Computed values

Task: estimate the r²SCAN+U result for SrLa3MgCoO8 (Amm2).
Answer: average volume per atom 13.5 Å³ per atom

Q: What does HSE06 give for Rb4Cd2WO2F10 (Pm)?
A: The calculated minimum direct band gap is 4.77 eV and the calculated SOC-corrected band gap is 4.67 eV.

Task: estimate the r²SCAN result for Ba2FeCu3As4 (P4_2/mcm).
Answer: shear modulus μ 30 GPa and Young's modulus 78 GPa

Q: What does r²SCAN+rVV10 give for Ba5In2Ga2Sn4Br2 (R-3m)?
A: The cohesive energy of the solid is 3.66 eV per atom and the electronic density of states at the Fermi level N(EF) is 0.134 per eV per atom.

Q: What does HSE06 give for PbTi8Ge15O48 (P1)?
A: The average volume per atom is 13.0 Å³ per atom.

Q: What does r²SCAN give for NdGeTaO6 (P312)?
A: The average volume per atom is 12.9 Å³ per atom.

Task: estimate the r²SCAN+U result for Ho2Mn2O7 (P2_1).
Answer: shear modulus μ 99 GPa and Young's modulus 254 GPa

Task: estimate the RPBE result for C49 TiSi2 (Cmcm).
Answer: hydrogen adsorption energy calculated with the RPBE functional -0.15 eV